We ran OFR2 on a phosphorus atom occupying a nitrogen lattice site (P_{N}) in ZrScN in P3m1, No. 156 (1 in 9) (remark: doubtful: it includes the strain energy of another functional's geometry) and found that its substitution energy is 2.0 eV.
We ran DFT (r2SCAN) on a cadmium atom occupying a bismuth lattice site (Cd_{Bi}) in AlBi2ScO6 in P21/c, No. 14 (1 in 8) and found that its substitution energy is 0.9 eV.
When a hafnium atom occupying a lutetium lattice site (Hf_{Lu}) in perovskite lanthanum lutetium oxide (1 in 8) is calculated with hybrid DFT (HSE06) (remark: doubtful: two programs disagree under PBEsol), the substitution energy is 2.0 eV.
We ran hybrid DFT (HSE06) on a zinc atom occupying a platinum lattice site (Zn_{Pt}) (site 3 of 4) in Sn2AlPt9 in P4/mmm, No. 123 (1 in 36) and found that its substitution energy is -0.2 eV.
We ran r2SCAN+rVV10 on a gold atom occupying a zinc lattice site (Au_{Zn}) (site 1 of 4) in ordered Cd0.375Hg0.125Zn0.5S in Pm, No. 6 (1 in 8) and found that its substitution energy is 2.9 eV.
When a selenium atom occupying an oxygen lattice site (Se_{O}) (site 2 of 3) in sulfur trioxide in P21/c, No. 14 (1 in 24) is calculated with HSE06+D3(BJ), the substitution energy is 3.2 eV.
When a rhenium atom occupying an aluminum lattice site (Re_{Al}) in aluminum diboride in P-3m1, No. 164 (1 in 18) is calculated with OFR2 (remark: doubtful: it includes the strain energy of another functional's geometry), the substitution energy is 0.1 eV.
When a zinc atom occupying an aluminum lattice site (Zn_{Al}) (9-fold site) in Al3Cu2La3 in P21/m, No. 11 (1 in 12) is calculated with DFT (r2SCAN), the substitution energy is 0.2 eV.
We ran DFT (PBEsol) on a bismuth atom occupying an antimony lattice site (Bi_{Sb}) in Sc4Ge2Sb in I-42d, No. 122 (1 in 4) and found that its substitution energy is 0.7 eV.
When a calcium atom occupying an yttrium lattice site (Ca_{Y}) in Ag2YSi2 in I4/mmm, No. 139 (1 in 5) is calculated with r2SCAN+rVV10, the substitution energy is 0.6 eV.
When Ni substituting for Cu in Ta4CuGa in I422 (1 in 4) is calculated with hybrid DFT (HSE06), the substitution energy is -0.7 eV.
When a selenium atom occupying a silicon lattice site (Se_{Si}) in α-cristobalite silica in P41212, No. 92 (1 in 8) is calculated with DFT (r2SCAN), the substitution energy is 8.6 eV.